{"formula": "TiMoN2", "sg": "P-3m1", "xc": "r²SCAN+rVV10", "avg. Fermi velocity v_F [10⁵ m/s]": 3.984}
{"formula": "MnCoAlSi", "sg": "F-43m", "case": "ε_[111] = -0.75%, uniaxial", "xc": "DFT-PBE", "avg. Fermi velocity v_F [10⁵ m/s]": 3.098, "E_strain [meV atom⁻¹]": 0.604, "stress along the uniaxial loading direction (positive for tension) [GPa]": -2.388}
{"formula": "ZrN", "sg": "P63/mmc", "case": "-0.75% uniaxial strain along [11-20]", "xc": "AM05", "remark": "doubtful", "avg. Fermi velocity v_F [10⁵ m/s]": 4.835}
{"formula": "KCuF2", "sg": "P4/mmm", "xc": "optB88-vdW", "avg. Fermi velocity v_F [10⁵ m/s]": 1.587, "Hill shear modulus [GPa]": 14.34, "E_VRH [GPa]": 39.43, "elastic stiffness c11 [GPa]": 65.79, "elastic stiffness c12 [GPa]": 57.82, "elastic stiffness c13 [GPa]": 31.33}
{"formula": "CuAl3", "sg": "Pm-3m", "xc": "PBE+D3(BJ)", "remark": "doubtful", "avg. Fermi velocity v_F [10⁵ m/s]": 12.76}
{"formula": "BaHfO2", "sg": "R3m", "xc": "DFT (LDA)", "avg. Fermi velocity v_F [10⁵ m/s]": 2.023}
{"formula": "CaIn2Sn", "sg": "P4/mmm", "case": "with the lattice vectors of CaSnPb2", "xc": "DFT-r2SCAN", "remark": "doubtful", "avg. Fermi velocity v_F [10⁵ m/s]": 7.221}
{"formula": "In", "sg": "R-3m", "xc": "DFT-PBEsol", "remark": "doubtful", "avg. Fermi velocity v_F [10⁵ m/s]": 11.32}
{"formula": "AuGaO2", "sg": "P4/mmm", "xc": "DFT (LDA)", "avg. Fermi velocity v_F [10⁵ m/s]": 2.304}
{"formula": "body-centered cubic gold", "xc": "DFT-PBE", "avg. Fermi velocity v_F [10⁵ m/s]": 14.04, "elastic stiffness c11 [GPa]": 133.9, "elastic stiffness c12 [GPa]": 143.2, "elastic stiffness c44 [GPa]": 56.20}
{"formula": "Cd", "sg": "Fm-3m", "xc": "DFT-PBEsol", "remark": "doubtful", "avg. Fermi velocity v_F [10⁵ m/s]": 13.53}
{"formula": "Fe2CoMn", "sg": "P4/mmm", "xc": "DFT-PBEsol", "avg. Fermi velocity v_F [10⁵ m/s]": 2.081, "maximum site-projected spin moment [μ_B]": 2.372}